DFT results

Calculations on an O atom (bonded to 3 In and 1 Zn at 2.04 to 2.17 Å) (the lower in coupling of 2 such) in amorphous In-Zn-O with In:Zn = 2:1 (pristine, quenched model 5) with HSE06 on r2SCAN geometries (remark: such values missed their lab check; a learned potential made the glass; the sign means little, as η is near 1) yield a ¹⁷O NMR quadrupolar coupling parameter C_Q of -0.97 MHz.

Calculations on Cl diffusion along the coincidence interface of Ir(111) with Si-terminated 3C-SiC(111) (matched at 4:3 surface cells, rotated by 30°, SiC strained by 1.9% and 1.9%) with PBEsol (remark: the same calculation in r2SCAN missed its lab check; an idealized interface) yield an energy difference between substitutional Cl and the most stable state of Cl there of 0.25 eV and an energy of the Cl_Ir–V_Ir pair relative to the most stable Cl state there of 0.00 eV.

With r2SCAN+rVV10, we obtain for a parallel bilayer of GaS with its upper layer shifted 1/6 of the cell's long diagonal from AbbA AbbA stacking (at +4% biaxial strain, sites lettered from the bottom, anions in capitals, AbbA BccB is at 1/3) (remark: not checked against measurements) an E_rel (reference: AbbA BccB stacking) of 48.87 meV per unit cell, a d_int (distance between the layers' facing atomic planes) of 3.535 angstrom and an electrostatic potential difference (vacuum above minus vacuum below) of 1.0 mV.

Calculations on the etch step (*N)(*O)2Si(NH2) + HCl(g) → (*O)2SiCl(NH2) + *NH (HCl breaking the Si-N back bond) on amorphous Si₂N₂O terminated with 1.7 NH₂, 3.4 OH and 3.4 NH groups per nm² (Si site, starting coordination 2 O (1.63, 1.64 Å) + 2 N (1.71, 1.72 Å), rupture of the 1.72 Å bond, lateral cell area 1.18 nm²) with RPBE//r2SCAN+rVV10 (remark: not checked against measurements; one patch of a glass that a learned potential made; one site of one small amorphous model; the surface is metastable, as it has a lower form) yield a reaction energy E_rxn of product formation at the best site located, referenced to infinitely separated reactants of 0.71 eV.

Calculations on an adsorbed Bi monomer on Si(100)-(2×1) with one Cl at each end of every surface dimer with r2SCAN+rVV10 (remark: this method missed its lab check on barriers; the adatom is metastable, as it's lower once it enters or rearranges the surface) yield a lowest hopping diffusion barrier of 0.035 eV and a surface migration energy by the hopping mechanism, second easiest direction of 0.050 eV.

Calculations on polar orthorhombic (Pca21) ZrO2 with Ge on 6.25% of the cation sites and Ti on 6.25% of the cation sites (stress-free, one quasi-random Zr28Ge2Ti2O64 cell) with HSE06 (remark: not checked against measurements; the polar phase is strongly distorted) yield a lattice parameter a of 5.339 angstrom, a b of 5.013 angstrom and a unit-cell dimension along the c axis of 5.067 angstrom.

Calculations on the reaction N-SiH2(NEt2)* + N2H4 → N-SiH2(NHNH2)* + HNEt2 (co-reactant's ligand exchange; following N-H* + SiH2(NEt2)2 → N-SiH2(NEt2)* + HNEt2; the grafted Si is bonded to one NH of the surface) on NH₂/NH-terminated β-Si₃N₄(0001) (6.0 and 6.0 nm⁻², respectively) (computational cell spanning 1.50 nm^2) with rev-vdW-DF2//r2SCAN+rVV10 (remark: not checked against measurements) yield an E(pre-reaction complex) − E(surface) − E(gas-phase reactant) of -0.40 eV, an overall reaction energy ΔE (isolated reactants → isolated products) of -0.03 eV, a ΔE (separated reactants → adsorbed products, before desorption) of -0.31 eV and a volatile by-product desorption energy of 0.28 eV.

Calculations on Zn_Ti at the (131) twin boundary in C54 TiSi₂ (Ti replaced by the solute 2.6 Å from the plane of the boundary, one solute every 0.73 nm², axes a, b, c in order of increasing length) with r2SCAN (remark: not checked against measurements) yield an energy change on moving the solute from a substitutional site in bulk TiSi₂ to the segregation site of 0.04 eV.